Crystal & Space group & System & Method & Remark & Result \\
\hline
cation–anion codoped Pca2₁ HfO$_{2}$ (Sc on 3.12% of cation sites, H on 1.56% of anion sites) & - & cell relaxed to zero stress, single Hf$_{31}$ScO$_{63}$H SQS, all units switched together via the tetragonal structure & r2SCAN meta-GGA & the same calculation in r2SCAN+rVV10 missed its lab check; real films switch at far lower fields & forward intrinsic coercive field (maximum-slope estimate from the switching path) 18.8 MV/cm; ideal coercive field from the steepest point of the switching energy profile, backward 18.0 MV/cm \\
GaN(0001) with 75 % Cl coverage relative to top-layer Ga & - & ligand transfer Cl* + HCOOH → HCOO* + HCl, which hands HCOO to a top Ga atom (originally bonded to 3 N and 2 Cl), surface unit cell of 1.05 nm² & transition-state theory on rev-vdW-DF2//r2SCAN+rVV10 & r2SCAN+rVV10 missed its lab check on barriers; a higher saddle may lie on the way; the polar slab has an unscreened field & log10 of the rate per empty site in s⁻¹ for gas-phase reactant at 1 Torr crossing the barrier at 150 °C -7.8; log10 of the rate per empty site in s⁻¹ for gas-phase reactant at 1 Torr crossing the barrier at 250 °C -6.3; log10 of the rate per empty site in s⁻¹ for gas-phase reactant at 1 Torr crossing the barrier at 350 °C -5.2; base-10 logarithm of the forward rate constant in s⁻¹ at 150 °C, with the adsorbed state as the initial state 0.9; base-10 logarithm of the forward rate constant in s⁻¹ at 250 °C, with the adsorbed state as the initial state 3.2; base-10 logarithm of the forward rate constant in s⁻¹ at 350 °C, with the adsorbed state as the initial state 4.8 \\
alpha-Al$_{2}$O$_{3}$ & - & N-Ge pair (N$_{\mathrm{O}}$–Ge$_{\mathrm{Al}}$), charge +1, spin 1/2, about C1 symmetry, nucleus: Al with 5 O at 1.82 to 1.98 Å and 1 N at 2.05 Å, 2.05 Å from the atom with the most spin & PBEsol on HSE06 geometries & the sign means little, as η is near 1 & aluminum-27 nuclear quadrupole coupling eQV_zz/h -3.92 MHz \\
H-covered GaAs(110) at a coverage of 5.9 H atoms/nm², starting from the clean surface & - & surface unit cell of 1.35 nm² & rev-vdW-DF2//r2SCAN+rVV10 & r2SCAN+rVV10 missed its lab check on level shifts & change in vacuum level on surface modification, aligned to the potential in the slab interior -0.11 eV \\
CH$_{3}$CH$_{2}$O adsorbed on a (110) molybdenum surface already carrying 2.3 ethylcyclopentadienyl ligands per square nanometer & - & 1.75 nm² surface supercell & rev-vdW-DF2 & - & net charge of the adsorbed species by Bader analysis -0.64 e; Δφ on adsorption -0.06 eV; ω$_{max}$ of the adsorbate (harmonic) 3048 1/cm \\
Al$_{3}$Sc & Pm$\bar{3}$m & random substitution of scandium by titanium, concentration 48% on the scandium sublattice, 12.0 per 100 sites overall & DFT (PBEsol) & - & atomic RMSD from ideal lattice sites 0.04 angstrom; largest eigenvalue of the strain tensor relative to the volume-matched perfect crystal, in any cell, accurate to within 2 points 0.2 % \\
Mo$_{5}$Si$_{3}$ & I4/mcm & W$_{5}$Si$_{3}$-type, (110)[1$\bar{1}$1] shear, other stress components relaxed & r2SCAN meta-GGA & - & lowest Γ-point optical mode frequency at a shear strain of 21% (imaginary frequencies given as negative) 2.20 THz \\
reaction Rh(acac)(cod)* → Rh(cyclo[CH2CH2CHCHCH2CHCHCH])(acac)* + H* on Rh(211) precovered with 5.6 Al per nm² & - & 1.78 nm² cell, acac: acetylacetonate, cod: 1,5-cyclooctadiene & rev-vdW-DF2 & this method missed its lab check on clean surfaces' barriers; it may split as it lands & activation barrier relative to the adsorbed reactant 1.24 eV \\
m-ZrO$_{2}$ & - & substitutional Ge impurity at the Zr site, neutral defect, directionally averaged & r2SCAN + T-matrix and Boltzmann transport & this method missed its lab check; the host's anharmonic force constants fit less well than usual & concentration of defects at which the phonon thermal conductivity at 300 K falls by 10% 7.8e+19 cm⁻³ \\
wurtzite AlN & P6$_{3}$mc & H-Mg pair (H$_{\mathrm{i}}$–Mg$_{\mathrm{Al}}$), charge +1, spin 1/2, about Cs symmetry, nucleus: H with 1 N at 1.03 Å, part of the defect, 4.31 Å from the atom with the most spin & DD-PBE0 on HSE06 geometries & - & A$_{iso}$(¹H) -0.40 MHz; T(¹H) (A∥ = A$_{iso}$ + 2T) 0.81 MHz; Voronoi spin population of the atom 0.000 electrons \\
ZnSe & F-43m & cleavage on the (111) plane, cut between atomic planes 2.45 Å apart, with Zn outermost on one side and Se on the other & r2SCAN meta-GGA & on a k-mesh that may miss the band edges & computed E$_{g}$ with the two halves rigidly pulled apart by 1.4 Å 0.00 eV; computed E$_{g}$ with the two halves rigidly pulled apart by 1.9 Å 0.00 eV; computed E$_{g}$ with the two halves rigidly pulled apart by 2.6 Å 0.00 eV; computed E$_{g}$ with the two halves rigidly pulled apart by 3.6 Å 0.00 eV \\
clean Ir(111) & - & I atom (bonded to Ti, and to 3 Ir of the surface) of intact adsorbed TiI4, adsorption density 0.98 nm⁻² & PBEsol ΔSCF on r2SCAN+rVV10 geometries & its lab check passed, but had no case like this; partly dissociated, with a bond stretched by over 18%; at best metastable, as a reacted form is lower & I 3d5/2 binding energy (referenced to the Fermi level, calibrated to one measured line) 619.89 eV \\